Calculated properties

When the As_Te defect in tetragonal ordered Cd0.75Zn0.25Te (space group No. 121) is calculated with r²SCAN+rVV10, against HSE06's band edges, the defect's acceptor level, above the valence-band top is 0.13 eV and the defect's deepest level, from the nearer band edge is 0.13 eV.
We ran r²SCAN+rVV10 on tetragonal Sn4In7CoMg4As16 (space group No. 82) and found that its density is 5.04 g/cm³, its energy above competing phases is 58 meV/atom, its cohesive energy is 3.25 eV/atom and its states at Fermi level is 0.14 per eV per atom.
We ran r²SCAN+U on monoclinic V4Mg2O9 (space group No. 15) and found that its formation energy is -2.64 eV per atom.
When A-site-ordered perovskite Cr4Mn3LaO12 is calculated with r²SCAN+U, the magnetic moment is 0.00 μB per atom.